{"formula": "CsOsF6", "sg": "R-3m", "xc": "DD-RSH-CAM", "calculated E_gap [eV]": 8.18}
{"formula": "TaNb2Co8Al", "sg": "R3m", "case": "spins ferromagnetic", "xc": "WC", "calculated E_gap [eV]": 0.00}